First-principles data

With PET-OMat-S (machine-learned potential), we obtain for Ni3Cu4 (R3m, No. 160) a mean atomic volume of 11.3 Å^3/atom.